GeSc2SeTe3 [Imm2], (010) surface, 8.7 Å film by GGA-PBEsol => mean distance to the nearest neighbour 2.695 Å, distance between the film's outermost nuclei 6.264 Å, shortest distance between two atoms 2.550 Å
trigonal CdMnTe₂(101̄0) slab [P3̄m1], 11.0 Å slab by GGA-PBE (remark: not the ground state) => mean distance to the nearest neighbour 2.906 Å, distance between the film's outermost nuclei 9.880 Å, shortest distance between two atoms 2.823 Å
HfTiO4 [P21], (001) surface, 15.1 Å film by GGA-PBEsol => mean distance to the nearest neighbour 1.969 Å, distance between the film's outermost nuclei 14.37 Å, shortest distance between two atoms 1.880 Å
trigonal In₅AlN₆(101̄0) slab [P31m], 10.4 Å slab by GGA-PBEsol => mean distance to the nearest neighbour 2.022 Å, distance between the film's outermost nuclei 8.988 Å, shortest distance between two atoms 1.875 Å
monoclinic Bi₃Sb(010) slab [Cm], 9.1 Å slab by GGA-PBE => mean distance to the nearest neighbour 3.024 Å, distance between the film's outermost nuclei 7.300 Å, shortest distance between two atoms 2.990 Å
tetragonal RuRh₂Co₂(110) slab [I4/mmm], 3.7 Å slab by GGA-PBEsol => mean distance to the nearest neighbour 2.369 Å, distance between the film's outermost nuclei 1.820 Å, shortest distance between two atoms 2.257 Å
thortveitite-type YDS(110) slab, 5.4 Å slab by GGA-PBE => mean distance to the nearest neighbour 1.746 Å, distance between the film's outermost nuclei 4.149 Å, shortest distance between two atoms 1.631 Å
rhombohedral IrPd(112̄0) slab [R3̄m], 5.4 Å slab by GGA-PBEsol => mean distance to the nearest neighbour 2.554 Å, distance between the film's outermost nuclei 4.183 Å, shortest distance between two atoms 2.500 Å